rSCAN predicts that rhombohedral sodium lithium niobium oxide NaLiNb2O6 (space group R3) (remark: doubtful: it includes the strain energy of another functional's geometry) has a ΔE_f of -2.8 eV/atom.
GGA-PBE gives P substituting for C in rock-salt TiC (space group Fm-3m) (1 in 16) a density of electronic states g(E) within roughly 0.4 eV on either side of the Fermi level of 0.185 states/eV per atom.